Compound & Symmetry & Theory & Volume [Å3/atom] \\
\hline
orthorhombic TaW2 intermetallic & Fmmm & MACE-MPA-0 (machine-learned potential) & 16.8 \\
tetragonal Rb2AgSbI6 & P4/mmm & LAK & 46.0 \\